DFT results

Formula; Space group; Functional; Formation energy [eV/atom]
triclinic RbTl₃InF₇; No. 1; HSE06; -2.27